Fe2OSe (Cmmm, No. 65), Cl_O center, 1/8 substitution; DFT (PBEsol); substitution energy E_sub: 2.8 eV
ScGe2SbTe5 (P3m1, No. 156), In_Ge center (site 2 of 2), 1/8 substitution; rVV10; substitution energy E_sub: -0.1 eV
Ge3Si (R-3m, No. 166), Al_Si center, 1/8 substitution; DFT (PBEsol) (remark: doubtful: it includes the strain energy of another functional's geometry); substitution energy E_sub: 0.5 eV
GeSi2N4 (P21/m, No. 11), Ce_Si center (site 1 of 2), 1/8 substitution; PET-OMat-S (machine-learned potential); substitution energy E_sub: 2.7 eV